With SOGGA11, we obtain for BeSrSbH (P3m1) (+3% strain applied along the [0001] axis) a mean atomic volume of 21 A^3/atom.